| formula | symmetry | theory | result |
|---|---|---|---|
| ZnInAl | #11 | r2SCAN | 3p orbital population per Al atom (occupied states) 2.6; band center ε_3p − E_F of occupied Al states -4.01 eV |
| Cs2TlZrOF5 | I4mm | r2SCAN | 4d orbital population per Zr atom (occupied states) 1.7; zirconium 4d band centre (filled states only, valence band top at zero) -3.69 eV; 2p orbital population per O atom (occupied states) 4.9; oxygen 2p band centre (filled states only, valence band top at zero) -1.13 eV; 2p orbital population per F atom (occupied states) 5.6; fluorine 2p band centre (filled states only, valence band top at zero) -3.75 eV |
| Sc₈Ag₂In | #12 | r2SCAN | 5p orbital population per In atom (occupied states) 3.0; band center ε_5p − E_F of occupied In states -1.83 eV |
| Na₂Pd₃In | #166 | r2SCAN | 4d orbital population per Pd atom (occupied states) 9.5; band center ε_4d − E_F of occupied Pd states -2.42 eV; 5s orbital population per In atom (occupied states) 1.3; band center ε_5s − E_F of occupied In states -5.89 eV; 5p orbital population per In atom (occupied states) 2.1; band center ε_5p − E_F of occupied In states -2.66 eV |
| ScRhIrIn | #216 | r2SCAN | 5s orbital population per In atom (occupied states) 1.1; band center ε_5s − E_F of occupied In states -6.92 eV; 5p orbital population per In atom (occupied states) 2.3; band center ε_5p − E_F of occupied In states -3.82 eV |
| C₉H₁₄N₃O₁₀S₃Tb | #2 | r2SCAN+rVV10 | 2p orbital population per C atom (occupied states) 2.2; carbon 2p band centre (filled states only, valence band top at zero) -5.41 eV; 2p orbital population per O atom (occupied states) 4.8; oxygen 2p band centre (filled states only, valence band top at zero) -3.63 eV; 3p orbital population per S atom (occupied states) 3.8; sulfur 3p band centre (filled states only, valence band top at zero) -2.38 eV |
| Cs₂SnAsH | #11 | r2SCAN+rVV10 | 5p orbital population per Cs atom (occupied states) 5.9; cesium 5p band centre (filled states only, valence band top at zero) -9.76 eV; 5s orbital population per Sn atom (occupied states) 1.6; tin 5s band centre (filled states only, valence band top at zero) -6.77 eV; 5p orbital population per Sn atom (occupied states) 2.6; 4s orbital population per As atom (occupied states) 1.7 |
| RbAgCoBr₅ | #15 | r2SCAN+U+rVV10 | 4p orbital population per Br atom (occupied states) 5.5; bromine 4p band centre (filled states only, valence band top at zero) -1.89 eV |
| TlMnGeSe₃ | #11 | r2SCAN+rVV10 | 6s orbital population per Tl atom (occupied states) 1.9; band center ε_6s − E_F of occupied Tl states -5.27 eV; 6p orbital population per Tl atom (occupied states) 1.0; 3d orbital population per Mn atom (occupied states) 5.3; band center ε_3d − E_F of occupied Mn states -3.43 eV; 4s orbital population per Ge atom (occupied states) 1.5 |
| NaCuCo₂F₈ | #65 | r2SCAN+U | 3d orbital population per Cu atom (occupied states) 8.8; band center ε_3d − E_F of occupied Cu states -3.69 eV; 3d orbital population per Co atom (occupied states) 7.0; band center ε_3d − E_F of occupied Co states -2.86 eV; 2p orbital population per F atom (occupied states) 5.7; band center ε_2p − E_F of occupied F states -3.90 eV |
| Sc3IrGaAl2Ge2 | Amm2 | r2SCAN | 4p orbital population per Ge atom (occupied states) 3.2; band center ε_4p − E_F of occupied Ge states -3.51 eV |
| ordered Hf₀.₅Ti₀.₅Fe | #123 | r2SCAN | 5d orbital population per Hf atom (occupied states) 3.2; band center ε_5d − E_F of occupied Hf states -2.85 eV; 3d orbital population per Ti atom (occupied states) 2.9; band center ε_3d − E_F of occupied Ti states -2.41 eV; 3d orbital population per Fe atom (occupied states) 7.0; band center ε_3d − E_F of occupied Fe states -2.02 eV |